- WSTe (P3m1), As at the Te position (site 1 of 4), on 1 of 12 sublattice sites: DFT (PBE) (remark: doubtful: it includes the strain energy of another functional's geometry) substitution energy E_sub 0.15 eV